N on O's site near the interface of Al2O3 on Al0.25Ga0.75N(0001), 4.5 Å into the amorphous Al2O3 from interface 2, the N face, (000-1), of Al0.25Ga0.75N against Al2O3, at a site bonded to 3 Al by r²SCAN (remark: one site in one model; the same calculation in HSE06 missed its lab check) -> thermodynamic charge-state transition energy (+1/0) from the valence band top of Al0.25Ga0.75N 0.57 eV, thermodynamic charge-state transition energy (0/-1) from the valence band top of Al0.25Ga0.75N 1.36 eV